1. Sc2Al6H (#44): r2SCAN average volume per atom 15 Å³ per atom